Computed values

| compound | case | theory | nearest-neighbour C–As distance, charge state +1 [angstrom] |
|---|---|---|---|
| indium arsenide (InAs) | C interstitial defect | r²SCAN+rVV10 | 1.89 |